DFT results

Crystal, Case, Method, Remark, Screening function φ(1.2 Å), Screening function φ(1.3 Å), Screening function φ(1.4 Å), Screening function φ(1.5 Å), Screening function φ(1.6 Å), Screening function φ(1.8 Å)
"Hf–Tl pair (neutral atoms, isolated)", "lowest electronic state found, the interaction energy over the bare nuclei's repulsion", scalar-relativistic r2SCAN, "not checked against measurements; lacks spin-orbit coupling, which matters here", 0.00192, 0.00137, 0.000988, 0.000713, 0.000512, 0.000251